Calculated properties

Formula, System, Theory, Remark, Result
gas-phase reaction PH2F → PH + HF, -, PBE0-D3(BJ), -, imaginary frequency of the transition state (absolute value) 1163 cm-1; breaking P-H bond length in the transition state 1.689 Å; breaking P-F bond length in the transition state 2.041 Å; d(F-H) of the forming bond in the transition state 1.082 Å
Mo substituting for Si at the coincidence interface of tetragonal MoSi2(110) with β-Si3N4(0001), "Γ = 1/0.53 nm⁻² (antisite atoms), 3:1 surface-cell registry, azimuthal rotation 29.9°, Si₃N₄ strained 3.1% and 2.8%", RPBE, "the same calculation in r2SCAN missed its lab check; an idealized interface, with no sites tried inside the Si3N4; the fracture surfaces are metastable", "antisite-induced change in W_sep per atom, Rice–Wang thermodynamic model, antisite on the MoSi₂ fracture surface (negative if embrittling) 0.61 eV"